First-principles data

perovskite samarium scandate by r2SCAN meta-GGA (remark: 4f moments left out) -> net magnetic moment μ 0.0 μ_B/atom
CaGa2Mg2N4 [Cm] by HSE06 hybrid DFT -> net magnetic moment μ 0.0 μ_B/atom
TiNiSi-type CoMnSi by r2SCAN meta-GGA -> net magnetic moment μ 1.3 μ_B/atom
LuMoO4 [P-1] by r²SCANh -> net magnetic moment μ 0.0 μ_B/atom
InPt2 [I41/amd] by r2SCAN meta-GGA -> net magnetic moment μ 0.0 μ_B/atom
GeHgLi2O4 [I-42m] by HSE06 hybrid DFT -> net magnetic moment μ 0.0 μ_B/atom
CuHgMn2O6 [C2/m] by r²SCAN+U -> net magnetic moment μ 0.0 μ_B/atom
LuHgIn [P63mc] by r2SCAN meta-GGA -> net magnetic moment μ 0.0 μ_B/atom
DyAgSe2 [P212121] by r²SCANh (remark: 4f moments left out) -> net magnetic moment μ 0.0 μ_B/atom
discandium carbide [P-3m1] by r2SCAN meta-GGA -> net magnetic moment μ 0.0 μ_B/atom
Ba2CuGeSi2 [Pmm2] by r²SCAN+rVV10 -> net magnetic moment μ 0.0 μ_B/atom
C3GeNb6 [P21/m] by r2SCAN meta-GGA -> net magnetic moment μ 0.0 μ_B/atom
Bi23O40Sr7 [C2/m] by r²SCAN+rVV10 -> net magnetic moment μ 0.0 μ_B/atom
InSbS4 [P2/m] by r²SCAN+rVV10 -> net magnetic moment μ 0.0 μ_B/atom
InTc [I4/mmm] by r²SCAN+rVV10 -> net magnetic moment μ 0.0 μ_B/atom
Cl6Li2Th [P-31m] by r2SCAN meta-GGA -> net magnetic moment μ 0.0 μ_B/atom
CSc3 [R-3m] by r2SCAN meta-GGA -> net magnetic moment μ 0.0 μ_B/atom
EuLaNbO6Sr [P-1] by r2SCAN meta-GGA -> net magnetic moment μ 0.0 μ_B/atom
As2CuO6 [C2/m] by r2SCAN meta-GGA -> net magnetic moment μ 0.0 μ_B/atom
Ag2I4Te [C2/m] by r²SCAN+rVV10 -> net magnetic moment μ 0.0 μ_B/atom
Cu2HgO4 [I41/a] by r²SCAN+U -> net magnetic moment μ 0.0 μ_B/atom
InNb3O9 [P21] by GGA-PBEsol -> net magnetic moment μ 0.0 μ_B/atom
rock-salt magnesium selenide by HSE06 hybrid DFT -> net magnetic moment μ 0.0 μ_B/atom
bismuth tetroxide [C2/c] by r²SCAN+U+rVV10 -> net magnetic moment μ 0.0 μ_B/atom
zinc-blende indium(III) phosphide [F-43m] by B3LYP -> net magnetic moment μ 0.0 μ_B/atom
sodalite-type tetracalcium trialuminate by r²SCAN+rVV10 -> net magnetic moment μ 0.0 μ_B/atom
BaSn2 [P-3m1] by r2SCAN meta-GGA -> net magnetic moment μ 0.0 μ_B/atom
MnTa2 [I4/mmm] by r2SCAN meta-GGA -> net magnetic moment μ 0.0 μ_B/atom
Ga4GeSb2Se [I-42m] by r²SCANh -> net magnetic moment μ 0.0 μ_B/atom
CdGe2P4Zn [P21212] by HSE06 hybrid DFT -> net magnetic moment μ 0.0 μ_B/atom
CdSr4Tl3 [I4/mmm] by r²SCAN+rVV10 -> net magnetic moment μ 0.0 μ_B/atom
IrLa4Ni3 [Pmm2] by r2SCAN meta-GGA -> net magnetic moment μ 0.0 μ_B/atom